Calculated properties

An O_i center in alpha-Al2O3 (charge +1, spin 1/2, about C1 symmetry, nucleus: O with 4 Al at 1.88 to 1.94 Å, 2.3 Å from the atom with the most spin) was studied in HSE, where its net p spin on the atom (in its PAW sphere) equals 0.030 electrons.
Within HSE, F on O's site next to a vacancy of Si in alpha-quartz SiO2 in P3221 (charge -2, spin 1/2, about C1 symmetry, nucleus: O with 1 Si at 1.58 Å, 2.29 Å from the atom with the most spin) (remark: HSE06, which gave the structure, may spread the hole too far) is found to have a net p spin on the atom (in its PAW sphere) of 0.265 electrons.
Mo on Hf's site in monoclinic HfO2 in P21/c (charge 0, spin 1, about C1 symmetry, nucleus: O with 3 Hf at 2.16 to 2.24 Å and 1 Mo at 2.19 Å, 2.19 Å from the atom with the most spin) was studied in HSE, where its net p spin on the atom (in its PAW sphere) equals -0.002 electrons.
Within HSE, a H_i-C_O pair in monoclinic ZrO2 (charge 0, spin 1/2, on the O site with 3 Zr at a mean 2.09 Å, about C1 symmetry, nucleus: O with 4 Zr at 2.16 to 2.27 Å, 2.88 Å from the atom with the most spin) (remark: this charge is never the stable one) is found to have a net p spin on the atom (in its PAW sphere) of 0.019 electrons.
Within HSE, a V_Ge-F_O pair in argutite (GeO2) (charge -2, spin 1/2, about Cs symmetry, nucleus: O with 2 Ge at 1.91 Å, with the most spin) is found to have a net p spin on the atom (in its PAW sphere) of 0.715 electrons.
Fe on Ti's site in anatase TiO2 in I41/amd (charge +2, spin 2, about Cs symmetry, nucleus: O with 1 Fe at 1.86 Å and 2 Ti at 1.99 to 2.01 Å, 1.86 Å from the atom with the most spin) was studied in HSE (remark: a lower, rearranged state exists), where its net p spin on the atom (in its PAW sphere) equals 0.023 electrons.
A H_i-V_O pair in Si2N2O in Cmc21 (charge -2, spin 1/2, about C1 symmetry, nucleus: O with 2 Si at 1.62 to 1.64 Å, 3.73 Å from the atom with the most spin) was studied in HSE, where its net p spin on the atom (in its PAW sphere) equals 0.009 electrons.
Within HSE, a V_Ga-Si_Ga pair in β-Ga2O3 in C2/m (charge -1, spin 1/2, on the Ga site with 4 O at a mean 1.84 Å and the Ga site with 4 O at a mean 1.84 Å, about Cs symmetry, nucleus: O with 3 Ga at 2.01 to 2.07 Å, with the most spin) (remark: this charge is never the stable one) is found to have a net p spin on the atom (in its PAW sphere) of 0.693 electrons.
An O_N-Mg_Si pair in beta-Si3N4 (charge 0, spin 1/2, on the N site with 3 Si at a mean 1.74 Å, about C1 symmetry, nucleus: N with 3 Si at 1.74 to 1.77 Å, 2.85 Å from the atom with the most spin) was studied in HSE, where its net p spin on the atom (in its PAW sphere) equals 0.067 electrons.
A Cu_Ga center in alpha-GaN (charge -1, spin 1/2, about Cs symmetry, nucleus: N with 3 Ga at 1.90 to 1.91 Å and 1 Cu at 2.05 Å, 2.05 Å from the atom with the most spin) was studied in HSE, where its net p spin on the atom (in its PAW sphere) equals 0.018 electrons.
Within HSE, an O_i-O_i pair in ordered Hf0.5Zr0.5O2 in Pc (polar orthorhombic phase, Hf and Zr in alternate (001) planes, charge +1, spin 1/2, about C1 symmetry, nucleus: O with 1 O at 1.32 Å, 2 Hf at 2.15 to 2.20 Å and 1 Zr at 2.82 Å, part of the defect, 1.32 Å from the atom with the most spin) (remark: this charge is never the stable one) is found to have a net p spin on the atom (in its PAW sphere) of 0.272 electrons.
A Si_N center in wurtzite AlN (charge +2, spin 3/2, about C3v symmetry, nucleus: N with 4 Al at 1.86 to 1.91 Å, 2.94 Å from the atom with the most spin, mean of 3 alike) was studied in HSE, where its net p spin on the atom (in its PAW sphere) equals 0.070 electrons.